formula & space group & method & maximum local magnetic moment [μB] & magnetic polarization J [T] & energy of the lowest non-ferromagnetic order relative to the ferromagnetic state [meV per magnetic atom] \\
\hline
GdHCl2 & P21/m & r2SCAN+rVV10 & 6.82 & 0.00 & -3 \\